When the (022̄1) face of rhombohedral ZnAl₂S₄ (R32) is calculated with r²SCAN, the ionization energy is 6.07 eV.

We ran r²SCAN on the (100) surface of TiVF6 (Fm-3m) and found that its ionization energy is 5.16 eV.

When the (010) surface of CdAlSbSe (Pca21) is calculated with r2SCAN+rVV10, the ionization energy is 5.14 eV.

We ran r2SCAN+rVV10 on the (100) face of cubic LiBiSe₂ (Fd3̄m) and found that its ionization energy is 5.04 eV.

When the (001) face of tetragonal AgCuTh₂N₂Te₂ (P4̄m2) is calculated with r²SCAN, the ionization energy is 4.80 eV.

We ran r2SCAN+U on the (112) face of orthorhombic NiSO₄ (Cmcm) and found that its ionization energy is 7.90 eV.

We ran r²SCAN on the (11-20) surface of GdCuZn2Cr8S16 (R3m) and found that its ionization energy is 5.52 eV.

When the (010) surface of BeInAlSiN4 (Pc) is calculated with r²SCAN, the ionization energy is 5.66 eV.